Calculated properties

When the (110) surface plane of Al2CoIr (Fm-3m, cubic) (film thickness 16.5 Å) is calculated with RPBE, the DOS within ~0.2 eV of EF is 0.369 states/eV per atom.
When the (010) surface plane of TiTaO4 (Cmmm, orthorhombic) (film thickness 13.6 Å) is calculated with DFT-PBE, the DOS within ~0.2 eV of EF is 0.414 states/eV per atom, the electron spin polarization in an energy window around EF is 70.17 % and the largest on-site spin moment is 0.407 μB.
We ran DFT-PBE on the (001) surface plane of cubic PtBaAs (film thickness 10.2 Å) and found that its DOS within ~0.2 eV of EF is 0.448 states/eV per atom.
When PtAgCu2 (Pmm2) is calculated with DFT (LDA), the DOS within ~0.2 eV of EF is 0.353 states/eV per atom and the mean Fermi velocity ⟨vF⟩ is 6.917 10⁵ m/s.
We ran DFT-PBE on the (100) surface plane of WMg (Cmmm, orthorhombic) (film thickness 11.8 Å) and found that its DOS within ~0.2 eV of EF is 0.792 states/eV per atom.
When the (0001) surface of hcp Pb (P63/mmc) (8.8 Å film) is calculated with WC, the DOS within ~0.2 eV of EF is 0.933 states/eV per atom.
We ran DFT-PBE on the (010) surface plane of W2VGe2Si4 (Fmmm, orthorhombic) (film thickness 12.0 Å) and found that its DOS within ~0.2 eV of EF is 0.629 states/eV per atom.
We ran DFT-PBEsol on hcp copper (P63/mmc, hexagonal) and found that its DOS within ~0.2 eV of EF is 0.313 states/eV per atom and its mean Fermi velocity ⟨vF⟩ is 9.942 10⁵ m/s.
We ran DFT (LDA) on an isolated sheet of InBiMnTe4 (R3m, rhombohedral) (N = 2 layers) and found that its DOS within ~0.2 eV of EF is 0.335 states/eV per atom, its electron spin polarization in an energy window around EF is 22.34 % and its largest on-site spin moment is 4.517 μB.
We ran DFT (r2SCAN) on MoGeSi (I4mm, tetragonal) and found that its DOS within ~0.2 eV of EF is 0.093 states/eV per atom.
When Zr2CN (P4/mmm, tetragonal) is calculated with DFT-PBE, the DOS within ~0.2 eV of EF is 0.254 states/eV per atom and the mean Fermi velocity ⟨vF⟩ is 7.911 10⁵ m/s.
When a (11-20) film of Bi (about 9 Å thick, with Sn for the outermost Bi) is calculated with PBE+SOC, the DOS within ~0.2 eV of EF is 0.650 states/eV per atom.